Calculations on MoV5 (Cmmm) with r²SCAN yield a net moment of 0.00 μB per atom.